1. Pt9Sn2Bi in P4/mmm, tetragonal: DFT-r2SCAN optical reflectivity R at 450 nm 60 %, optical reflectivity R at 550 nm 60 %, optical reflectivity R at 633 nm 62 %, optical reflectivity R at 650 nm 62 %
2. C12H19NO6 in P2_1, monoclinic: r2SCAN+rVV10 shifted to the HSE06 gap direct absorption onset at α = 1 μm⁻¹ 5.09 eV, calculated blueshift of the absorption onset from the bandgap 0.00 eV, direct absorption onset at α = 10 μm⁻¹ 5.46 eV, optical absorption coefficient for vertical transitions at a wavelength of 589 nm 0.00 per μm, ideal solar conversion efficiency of a 0.5 micron thick PV cell without phonon-assisted absorption 0.0 %
3. Rb2CaPaS4 in P2/m, monoclinic: r2SCAN+rVV10 main component V_zz of the EFG tensor at Ca 1.26 ×10²¹ V/m², EFG asymmetry parameter η at the Ca site 0.00, magnitude of e²qQ/h at the Ca site 1.25 MHz, highest NQR transition frequency for Ca 0.267 MHz
4. Pt5TlAs in P4/mmm, tetragonal: DFT-r2SCAN Pt–As nearest-neighbor distance 2.52 Å, Pt–Tl nearest-neighbor distance 2.85 Å
5. Sc4TaCo5 in P4/mmm, tetragonal: DFT-r2SCAN main component V_zz of the EFG tensor at Ta 15.3 ×10²¹ V/m², EFG asymmetry parameter η at the Ta site 0.00, magnitude of e²qQ/h at the Ta site 1176 MHz, highest NQR transition frequency for Ta 252 MHz
6. Ba2MnSi2O7 in C2/c, monoclinic: r2SCAN+U m_e* 0.46 mₑ
7. Mo11Cr5 in Pm, monoclinic: DFT-r2SCAN volume per atom 14.8 Å³/atom
8. Y5Tc2O12 in C2/m, monoclinic: DFT-r2SCAN main component V_zz of the EFG tensor at Tc 10.1 ×10²¹ V/m², EFG asymmetry parameter η at the Tc site 0.69, magnitude of e²qQ/h at the Tc site 31.6 MHz, highest NQR transition frequency for Tc 5.05 MHz
9. V6O5F19 in P1: r2SCAN+U+rVV10 average Bader volume of V 6.4 Å3, average Bader volume of O 13.7 Å3, average Bader volume of F 13.8 Å3
10. CsRbPuO3 in C2/c, monoclinic: DFT-r2SCAN volume per atom 24.2 Å³/atom
11. YCo2CP in Cmcm, orthorhombic: DFT-r2SCAN calculated band gap E_g 0.00 eV
12. Y2Ni3AuGe4 in P-4m2, tetragonal: DFT-r2SCAN main component V_zz of the EFG tensor at Y 1.84 ×10²¹ V/m², EFG asymmetry parameter η at the Y site 0.40